Computed values

Compound, Symmetry, System, Method, Remark, Result
ordered Ga0.4Al0.6P0.6As0.4, "R3m, #160", "+1% biaxial strain in the (0001) plane, other dimensions held", PBEsol, without LO-TO splitting, top zone-centre optical mode 438 cm^-1
V (vanadium), "Im-3m, #229", +1.5% uniaxial strain along [111], BLYP, -, ρ0λ along c 3.408 10⁻¹⁶ Ω m²; strain energy per atom 0.229 meV/atom; applied uniaxial stress (σ > 0 for tension) 0.420 GPa
Co4Al2InGe, "Pmmm, #47", -, HSEsol, -, average DOS within approximately ±0.4 eV of the Fermi level 0.300 states/eV per atom; spin polarisation in the vicinity of the Fermi level -7.85 %; maximum spin magnetic moment on a single atom 1.239 μ_B
NiCuSb2, "P-3m1, #164", +1% biaxial strain in the (11-20) plane, TPSS, -, average DOS within approximately ±0.2 eV of the Fermi level 0.379 states/eV per atom; mean Fermi speed 7.410 10⁵ m/s
PdAs2, C2/c, -, LDA, doubtful: the gap is so narrow that the bands may be inverted, CBM effective mass 0.10 m0
ordered Ga0.5Al0.5As, "P3m1, #156", +1% biaxial strain in the (0001) plane, r2SCAN0, -, calculated energy gap 2.3 eV
ordered LiMg0.5Zn0.5As, "P-4m2, #115", -, GAM, -, harmonic mean of the directional hole effective masses 0.179 m0
Zr6CN5, "P4/mmm, #123", -, WC, -, average DOS within approximately ±0.4 eV of the Fermi level 0.300 states/eV per atom
InAl5AsSb5, P3m1, -, PBEsol, -, transverse elastic wave velocity in the polycrystal 2.535 km/s; Debye temperature from elastic wave velocities 273.6 K
NbPtCu, "P-6m2, #187", -, BLYP, -, formation energy from the elements -0.4 eV per atom
Mg3Ga, Pm-3m, -, WC, -, average DOS within approximately ±0.2 eV of the Fermi level 0.387 states/eV per atom; mean Fermi speed 10.51 10⁵ m/s
ordered Hg0.2Zn0.8S0.8Te0.2, "R3m, #160", -, r2SCAN, without LO-TO splitting, top zone-centre optical mode 335 cm^-1